First-principles data

Crystal	Symmetry	Theory	Result
ordered Hf0.5Ti0.5B2	P6/mmm, No. 191	r2SCAN, from the optical spectrum	Drude plasma frequency 4.13 eV
Ti3SnO8	P2	HSE06	computed energy gap 4.01 eV
(010)-oriented SrBiO2I surface	Cmcm, No. 63	r2SCAN+rVV10	VBM depth below vacuum 6.52 eV
Sc2UO6	P4_2/mnm, No. 136	HSE06	computed direct gap E_g^dir 3.86 eV